DFT results

crystal & system & method & remark & result \\
\hline
a-InGaZnO4 (low density, 5.53 g/cc) & O atom (bonded to 4 In at 2.12 to 2.45 Å), quenched, defect-free, sample ID 6 & LAK on r2SCAN geometries & such values missed their lab check; a learned potential made the glass & ¹⁷O QCC (C_Q) 3.12 MHz \\
amorphous In-Ga-Zn-O (In:Ga:Zn = 1:1:2) & O atom (bonded to 2 Ga and 1 Zn; 3.21 Å from the defect) at an O vacancy holding one H (charge +1; as H on metal; the missing O was bonded to 1 In and 2 Zn; nearest metals Zn at 1.8 Å, Zn at 1.9 Å, In at 2.8 Å, Zn at 2.8 Å and Zn at 3.3 Å) & HSE06 on r2SCAN geometries & such values missed their lab check; a learned potential made the glass & ¹⁷O QCC (C_Q) 4.05 MHz \\
amorphous In-Ga-Zn-O (In:Ga:Zn = 10:1:1) & O atom (bonded to 2 In, 1 Ga and 1 Zn; 3.18 Å from the defect) at interstitial H (charge -1; as H on metal; nearest metals In at 1.8 Å, In at 2.0 Å, Ga at 3.2 Å, In at 3.3 Å and Zn at 3.5 Å) & HSE06 on r2SCAN geometries & such values missed their lab check; a learned potential made the glass; usually not the lowest form at this charge & ¹⁷O QCC (C_Q) 3.32 MHz \\
amorphous In-Ga-Zn-O (In:Ga:Zn = 2:2:1) & O atom (of a hydroxyl; neighbours Ga at 1.86 Å (which has 4 O), In at 2.31 Å (6 O), Zn at 2.39 Å (5 O); H at 0.973 Å; 0.97 Å from the defect) at interstitial H (charge +1; as a hydroxyl; nearest metals Ga at 2.4 Å, In at 2.5 Å, Zn at 2.8 Å, Ga at 2.9 Å and In at 3.4 Å) & DFT (r2SCAN) & such values missed their lab check; a learned potential made the glass & ¹⁷O QCC (C_Q) -6.03 MHz; EFG tensor asymmetry 0.83 \\
amorphous InGaO_x (In/Ga = 3/1) & O atom (bonded to 3 In; to 4 In without the defect; 1.84 Å from the defect) at interstitial H (charge +1; as a hydroxyl; nearest metals In at 2.6 Å, In at 2.7 Å, In at 2.8 Å, In at 2.9 Å and In at 3.0 Å) & DFT (r2SCAN) & such values missed their lab check; a learned potential made the glass; includes a lasting rearrangement of the glass & ¹⁷O QCC (C_Q) 4.33 MHz; EFG tensor asymmetry 0.37 \\
amorphous InZnO_x (In/Zn = 2/1) & O atom (bonded to 2 In and 2 Zn; 2.43 Å from the defect) at interstitial H (charge +1; as a hydroxyl; nearest metals Zn at 2.4 Å, Zn at 2.5 Å, In at 2.6 Å, In at 2.7 Å and In at 2.9 Å) & LAK on r2SCAN geometries & such values missed their lab check; a learned potential made the glass & ¹⁷O QCC (C_Q) 3.54 MHz \\
amorphous In-Ga-Zn oxide (In:Ga:Zn = 1:1:4) & O atom (bonded to 1 In, 1 Ga and 2 Zn at 1.84 to 2.38 Å) (the higher in coupling of 2 such), defect-free, quenched sample 2 & DFT (r2SCAN) & such values missed their lab check; a learned potential made the glass & ¹⁷O QCC (C_Q) 3.48 MHz; EFG tensor asymmetry 0.16 \\
amorphous In-Ga-Zn oxide (In:Ga:Zn = 2:1:1) & O atom (bonded to 1 In, 1 Ga and 1 Zn at 1.85 to 2.03 Å), defect-free, quenched sample 1 & r2SCAN with semicore states & such values missed their lab check; a learned potential made the glass & ¹⁷O QCC (C_Q) 5.42 MHz \\
amorphous InGaO_x (In/Ga = 2/1) & O atom (bonded to 4 In at 2.12 to 2.27 Å), quenched, defect-free, sample ID 2 & DFT (r2SCAN) & such values missed their lab check; a learned potential made the glass & ¹⁷O QCC (C_Q) 2.60 MHz; EFG tensor asymmetry 0.39 \\
amorphous In-Ga-Zn oxide (In:Ga:Zn = 1:3:2) & O atom (bonded to 2 Ga and 1 Zn at 1.84 to 1.96 Å), defect-free, quenched sample 2 & HSE06 on r2SCAN geometries & such values missed their lab check; a learned potential made the glass & ¹⁷O QCC (C_Q) 5.72 MHz \\
amorphous In-Ga-Zn-O (In:Ga:Zn = 3:1:2) & O atom (bonded to 2 In and 1 Zn; to 3 In and 1 Zn without the defect; 2.57 Å from the defect) at an O vacancy holding one H (charge -1; as H on metal; the missing O was bonded to 2 In and 1 Ga; nearest metals Ga at 1.8 Å, In at 2.2 Å, In at 2.4 Å, Ga at 3.4 Å and Zn at 3.5 Å) & HSE06 on r2SCAN geometries & such values missed their lab check; a learned potential made the glass; it may ionize in a larger cell; metals trap two of the electrons, and in HSE06 such forms are almost never as stable as charge +1 & ¹⁷O QCC (C_Q) 4.80 MHz \\
amorphous GaZnO_x (Ga/Zn = 2/1) & O atom (bonded to 3 Ga at 1.85 to 1.89 Å), quenched, defect-free, sample ID 2 & DFT (r2SCAN) & such values missed their lab check; a learned potential made the glass & ¹⁷O QCC (C_Q) 6.25 MHz; EFG tensor asymmetry 0.12 \\
amorphous In-Ga-Zn-O (In:Ga:Zn = 4:2:3) & O atom (bonded to 1 In, 1 Ga and 2 Zn at 1.96 to 2.17 Å), quenched, defect-free, sample ID 2 & DFT (r2SCAN) & such values missed their lab check; a learned potential made the glass & ¹⁷O QCC (C_Q) 2.27 MHz; EFG tensor asymmetry 0.25 \\
amorphous In-Ga-Zn oxide (In:Ga:Zn = 1:2:1) & O atom (bonded to 1 In and 3 Ga at 1.87 to 2.18 Å), defect-free, quenched sample 2 & LAK on r2SCAN geometries & such values missed their lab check; a learned potential made the glass & ¹⁷O QCC (C_Q) -3.00 MHz \\
amorphous InZnO_x (In/Zn = 1/5) & O atom (bonded to 5 Zn; to 4 Zn without the defect; 2.85 Å from the defect) at interstitial H (charge -1; as a hydroxyl; nearest metals Zn at 2.4 Å, Zn at 2.4 Å, Zn at 2.6 Å, Zn at 2.8 Å and Zn at 2.9 Å) & HSE06 on r2SCAN geometries & such values missed their lab check; a learned potential made the glass; it may ionize in a larger cell; metals trap two of the electrons, and in HSE06 such forms are almost never as stable as charge +1; includes a lasting rearrangement of the glass; the sign means little, as η is near 1 & ¹⁷O QCC (C_Q) -2.50 MHz \\
amorphous In-Ga-Zn-O (In:Ga:Zn = 2:3:1) & O atom (bonded to 2 Ga and 1 Zn at 1.89 to 1.97 Å), quenched, defect-free, sample ID 2 & HSE06 on r2SCAN geometries & such values missed their lab check; a learned potential made the glass; the sign means little, as η is near 1 & ¹⁷O QCC (C_Q) -4.69 MHz \\